Calculated properties

r2SCAN+rVV10 run on Rb₂LiVS₄ (Fddd), neutral lithium vacancy defect (Va_Li), Li-rich finished: formation energy without structural relaxation = 3.79 eV, variation of the total magnetic moment = 1 Bohr magnetons
r2SCAN+rVV10 run on CeSiI (P3̄m1) finished: monolayer thickness between outermost atomic centers = 8.34 angstrom, lattice strain on going from bulk to free-standing monolayer = 0.2 %, interlayer spacing in the crystal = 11.76 angstrom, shortest distance between atoms in adjacent layers = 4.18 angstrom
r2SCAN meta-GGA run on Mg₂SeS (R3̄m), (101̄7)-oriented surface, terminated by half a layer of S over Mg finished: out-of-plane displacement of outer sulfur atoms (positive away from the slab centre) = 0.13 angstrom
HSE06 hybrid DFT run on pseudocubic Si₃P₄ (P4̄3m), (100)-oriented surface, terminated by Si over 2 P, from the bulk band edges finished: VBM depth below vacuum = 5.26 eV
r2SCAN+rVV10 run on Bi₂InS₄Cl (C2/m), (001)-oriented surface, terminated by half a layer of Cl over S finished: scalar surface stress ½ Tr f (positive if tensile) = 0.1 N/m
r2SCAN meta-GGA run on B8 barium oxide, (112̄4)-oriented surface, terminated by BaO over BaO finished: out-of-plane displacement of outer barium atoms (positive away from the slab centre) = -0.06 angstrom, out-of-plane displacement of outer oxygen atoms (positive away from the slab centre) = -0.26 angstrom
HSE06 hybrid DFT run on Al2Si2O7 (C2/c), Si vacancy (remark: further charges may be stable) finished: charge-state transition level (4−/3−) referenced to the VBM = 5.02 eV, charge-state transition level (4−/3−) under the CBM = 2.17 eV
r2SCAN meta-GGA run on ScMgCo4 (F-43m), (110) surface, ending in 2 Co over ScMgCo2 finished: E_vac − E_F = 3.90 eV
r2SCAN with HSE06 band edges run on Cu₂MgSiSe₂S₂ (Fmm2), phosphorus at the silicon position (PSi) finished: full width at half maximum of the emission band at 300 K for hole capture at charge 0 = 0.33 eV
r2SCAN meta-GGA run on Y₃Ag₂Zn₉ (Immm), (001)-oriented surface, terminated by Y over 2 Zn finished: scalar surface stress ½ Tr f (positive if tensile) = 0.5 N/m
r2SCAN meta-GGA run on AgCrF₇ (Pnma), (001)-oriented surface, terminated by 2 F (out of CrF₂) over F, Cr (out of CrF₂), F, 2 F, F, Ag, Ag, F, 2 F, F, CrF₂, F, F and CrF₂ finished: position of filled surface states above the valence band edge = 0.26 eV, energy separation of unfilled surface states below the conduction-band bottom = 0.23 eV, scalar surface stress ½ Tr f (positive if tensile) = 0.1 N/m
r2SCAN with HSE06 band edges run on Hg₂CdZnS₄ (I4̄2m), hydrogen interstitial defect (Hᵢ), in the growth that favours it most finished: formation energy with the Fermi level at midgap = 0.75 eV
r2SCAN+rVV10 with HSE06 band edges run on Ag₂HgSiTe₃Se (Cm), tellurium vacancy defect (VTe), site 2a at 0.32 0 0.79, in the growth that favours it most (remark: further charges may be stable) finished: formation energy with the Fermi level at midgap = 1.95 eV
r2SCAN with HSE06 band edges run on LiGaSi₂O₆ (C2/c), gallium-on-lithium antisite defect (GaLi), in the growth that favours it most (remark: further charges may be stable; The perfect crystal gains by a distortion that a defect or a carrier set off in another calculation, so it is probably unstable at 0 K, and these numbers are for the undistorted form) finished: formation energy with the Fermi level at midgap = 1.02 eV
r2SCAN meta-GGA run on TaRuRhZn (F4̄3m), (100)-oriented surface, terminated by RuRh over TaZn finished: E_vac − E_F = 4.03 eV
r2SCAN with HSE06 band edges run on BaMg₃(CO₃)₄ (R32), fluorine at the oxygen position (FO), site 9e at 0.87 0 0.5 finished: zero-phonon line for hole capture in charge state 0 = 3.49 eV, lattice reorganization energy λ (h⁺ capture, initial q = 0) = 2.66 eV, mean phonon energy E_ph for capture of a hole by the 0 charge state = 73 meV, classical barrier for nonradiative hole capture in charge state 0 = 0.07 eV